DFT results

1. Mo(PF3)2* on Si-terminated t-MoSi2(112): r2SCAN+rVV10//rev-vdW-DF2 (remark: the same calculation in rev-vdW-DF2 missed its lab check) formation energy (against Mo(s), HF(g), PH3(g) and H2(g)) -6.02 eV
2. CHNH adsorbed on Ru/Si-terminated CsCl-type RuSi(110): RPBE//rev-vdW-DF2 (remark: the same calculation in rev-vdW-DF2 missed its lab check) formation energy (against CH4(g), NH3(g) and H2(g)) 2.28 eV
3. SiF/Ir(211) adsorption system: rev-vdW-DF2 (remark: this method missed its lab check) formation energy (against HF(g), SiH4(g) and H2(g)) -4.03 eV
4. single N-for-O substitution in a low-density model of amorphous InGaZnO4 at 4.75 g/cm³, mean across sites, EF at CBM, reservoirs ½N2 and ½O2: HSE06 (relaxed in HSE06) (remark: a learned potential made the glass; not checked against measurements, and a related check on crystals missed) formation energy (charge +1) 5.84 eV, formation energy (charge 0) 4.61 eV, formation energy (charge -1) 3.85 eV
5. N on O's site in amorphous In-Ga-Zn oxide (In:Ga:Zn = 1:4:1), at an O site originally bonded to Ga at 1.82 Å, Ga at 1.83 Å, Zn at 2.02 Å, Fermi level at the conduction band minimum, against ½N2 and ½O2: DD-PBE0 (remark: a learned potential made the glass; not checked against measurements, and a related check on crystals missed; one site in one model; includes a lasting rearrangement of the glass) formation energy (charge +1) 6.15 eV
6. Co(cyclo[CCHCHCHCH])Cp adsorbed on Co(0001): optB88-vdW//rev-vdW-DF2 (remark: the same calculation in rev-vdW-DF2 missed its lab check) formation energy (against Co(s), CH4(g) and H2(g)) 9.98 eV
7. H interstitial near the amorphous Al2O3/amorphous In3GaZn2O8 interface, 2.5 Å into the amorphous In3GaZn2O8 from interface 1, bonded to 1 O at charge +1, bonded to 1 O at charge -1, Fermi level at the VBM of amorphous In3GaZn2O8, against H2 molecules: HISS (remark: one site in one model; the H stays a proton, with its electrons on the stack's own atoms; not checked against measurements) formation energy (charge -1) 3.37 eV
8. BO adsorbed on the Al/Co-terminated CoAl(110) surface: rev-vdW-DF2 (remark: this method missed its lab check) formation energy (against BH3(g), H2O(g) and H2(g)) -2.43 eV
9. N on O's site in amorphous In-Ga-Zn oxide (In:Ga:Zn = 2:2:1), at an O site originally bonded to Ga at 1.82 Å, Ga at 1.86 Å, Zn at 1.95 Å, Fermi level at the conduction band minimum, against ½N2 and ½O2: DFT (r2SCAN) (remark: a learned potential made the glass; not checked against measurements, and a related check on crystals missed; one site in one model) formation energy (charge +1) 5.29 eV, formation energy (charge -1) 4.56 eV
10. SiH3SiH2 adsorbed on the Ru(0001) surface precovered with 11.8 × 10^14 O atoms/cm², cell cross-section 1.02 nm^2: rev-vdW-DF2 (remark: this method missed its lab check on clean surfaces) formation energy (against SiH4(g) and H2(g)) -0.97 eV
11. CH3C(CH)OH/Rh(111) adsorption system: r2SCAN+rVV10//rev-vdW-DF2 (remark: the same calculation in rev-vdW-DF2 missed its lab check; the slab's lower magnetic state isn't used) formation energy (against CH4(g), H2O(g) and H2(g)) 2.44 eV
12. V_O near the interface of SiO2 on Si0.75Ge0.25(110), Si0.75Ge0.25 lattice-matched in plane to Si, depth 0.6 Å in a-SiO2 from interface 2, 2-fold Si-coordinated site, EF = EV(Si0.75Ge0.25), O2 molecule as reference: HISS (remark: one site in one model; not checked against measurements) formation energy (charge +1) 7.54 eV, formation energy (charge 0) 4.78 eV
13. SiH2CH3 adsorbed on Si-terminated MnP-type RhSi(011) (axes b < a < c): optB88-vdW//rev-vdW-DF2 (remark: the same calculation in rev-vdW-DF2 missed its lab check) formation energy (against CH4(g), SiH4(g) and H2(g)) -0.93 eV
14. atomic N adsorbed on Sc/Si-terminated ScSi(010) (axes c < a < b): rev-vdW-DF2 (remark: this method missed its lab check) formation energy (against NH3(g) and H2(g)) 0.00 eV
15. AlH(CH3) adsorbed on Al/Rh-terminated RhAl(110): RPBE//rev-vdW-DF2 (remark: the same calculation in rev-vdW-DF2 missed its lab check; a bond is so stretched that an adsorbate may be little more than its pieces) formation energy (against Al(s) and CH4(g)) -0.94 eV
16. SiH2CH3 adspecies on the Si termination of NbSi2(10-12): optB88-vdW//rev-vdW-DF2 (remark: the same calculation in rev-vdW-DF2 missed its lab check) formation energy (against CH4(g), SiH4(g) and H2(g)) -0.64 eV
17. Ti(CH3) adsorbed on Si-terminated C49-TiSi2(021) (axes a < c < b): RPBE//rev-vdW-DF2 (remark: the same calculation in rev-vdW-DF2 missed its lab check) formation energy (against Ti(s), CH4(g) and H2(g)) -0.03 eV
18. interstitial H near the interface of SiO2 on Si(001) (model 3), 5.6 Å into the amorphous SiO2 from interface 1, bonded to 1 O at charge +1, bonded to 1 Si at charge -1, Fermi level at the VBM of Si, against H2 molecules: HISS (remark: one site in one model; its depth differs with its charge; not checked against measurements) formation energy (charge -1) 3.15 eV
19. SiH2 adsorbate on the Si termination of HfSi(210) (axis convention b < c < a): RPBE//rev-vdW-DF2 (remark: the same calculation in rev-vdW-DF2 missed its lab check) formation energy (against SiH4(g) and H2(g)) -0.29 eV
20. AlHF adsorbed on Al-terminated Al3Ti(110): rev-vdW-DF2 (remark: this method missed its lab check) formation energy (against Al(s) and HF(g)) -2.09 eV
21. SiH2Br/W(110) adsorption system: rev-vdW-DF2 (remark: this method missed its lab check) formation energy (against SiH4(g), HBr(g) and H2(g)) -3.18 eV
22. cyclic CCCH2CHCHCHCHCH adsorbed on the Cu(111) surface: optB88-vdW//rev-vdW-DF2 (remark: the same calculation in rev-vdW-DF2 missed its lab check) formation energy (against CH4(g) and H2(g)) 10.17 eV
23. peroxide O-O dimer (self-trapped holes, defect charge +2) in amorphous In-Zn-O (1:1 In:Zn), in a few-Å radius around an O site at the VB edge (original nearest neighbors Zn 1.91 Å, Zn 1.95 Å, In 2.09 Å), EF at the CB edge, perfect film as reference: DD-PBE0 (remark: a learned potential made the glass; not checked against measurements, and a related check on crystals missed; one site in one model) formation energy (charge +2) 3.53 eV
24. atomic Mo adsorbed on Mo(321): r2SCAN+rVV10//rev-vdW-DF2 (remark: the same calculation in rev-vdW-DF2 missed its lab check) formation energy (against Mo(s)) 0.58 eV
25. Ir(cyclo[CCHCHCHCH])(C2H4)2 adsorbed on Al/Ir-terminated IrAl(110): optB88-vdW//rev-vdW-DF2 (remark: the same calculation in rev-vdW-DF2 missed its lab check) formation energy (against Ir(s), CH4(g) and H2(g)) 8.86 eV
26. interstitial O2 molecule in amorphous In-Ga-Zn oxide (In:Ga:Zn = 1:3:6), relative to gas-phase O2 with the Fermi level at the bottom of the conduction band, in the configuration beside a void that for defect charge 0 is triplet O2, one oxygen atom bonded to zinc at 2.32 Å and the other to no metal: HSE06 (relaxed in HSE06) (remark: a learned potential made the glass; not checked against measurements, and a related check on crystals missed; without dispersion; one site in one model; includes a lasting rearrangement of the glass) formation energy (charge -2) -0.85 eV
27. O_i defect in amorphous Ga-Zn oxide, cation ratio Ga:Zn = 1:2, site whose q = 0 optimized structure is a peroxide, cation distances 1.89 Å (Ga) and 2.03 Å (Zn) for one O, 2.05, 2.23 and 2.24 Å (all Zn) for the other, n-type limit with EF at the CBM, ½O2 reservoir: hybrid DFT (HSE06) (remark: a learned potential made the glass; not checked against measurements, and a related check on crystals missed; a single hole may be bound too weakly; one site in one model) formation energy (charge -1) -0.59 eV
28. F_i defect in amorphous Ga-Zn oxide, cation ratio Ga:Zn = 5:1, at a site where it rests at charge -1 as a fluoride ion, with F bonded to Ga at 1.87 Å, Fermi level at the conduction band minimum, against ½F2: HSE06 (relaxed in HSE06) (remark: a learned potential made the glass; not checked against measurements; one site in one model) formation energy (charge -1) -3.58 eV
29. SiHBr2 adspecies on the Si termination of Mo3Si(110): RPBE//rev-vdW-DF2 (remark: the same calculation in rev-vdW-DF2 missed its lab check) formation energy (against HBr(g), SiH4(g) and H2(g)) -1.91 eV
30. F_i defect in amorphous In-Ga oxide, cation ratio In:Ga = 2:1, average over sites, Fermi energy at the conduction band bottom, with respect to ½F2: HSE06 (relaxed in HSE06) (remark: a learned potential made the glass; not checked against measurements) formation energy (charge -1) -2.79 eV
31. O-site F dopant in amorphous InGaZnO (In/Ga/Zn = 1/1/4), original site bonds O–Ga 1.86 Å, O–Zn 2.06 Å, O–In 2.09 Å, EF = E_CBM, chemical potentials from ½F2 and ½O2: HISS (remark: a learned potential made the glass; not checked against measurements; one site in one model; may include the glass's own relaxation; includes a lasting rearrangement of the glass) formation energy (charge -1) 0.55 eV
32. Cl_i defect in amorphous Ga-Zn oxide, cation ratio Ga:Zn = 2:1, vs. ½Cl2, Fermi level set to the CB edge, relaxed site structure for q = -1: twofold-coordinated chloride, r(Cl–Zn) = 2.32 Å and 2.73 Å: DD-PBE0 (remark: a learned potential made the glass; not checked against measurements; one site in one model) formation energy (charge -1) -2.12 eV